Simulation summary

With rev-vdW-DF2, we obtain for tetragonal CdTeMoO6 [P-421m, No. 113] (-4.5% biaxial strain in (001), no Poisson relaxation) an energy difference ΔE with respect to the unstrained lattice of 40.44 meV per atom and an avg. in-plane stress (+ = tension) of -10.95 GPa.
Calculations on monoclinic ZrSi5N8 [Pm, No. 6] (-2.4% biaxial strain in (100), no Poisson relaxation) with PBE yield an energy difference ΔE with respect to the unstrained lattice of 20.16 meV per atom and an avg. in-plane stress (+ = tension) of -11.80 GPa.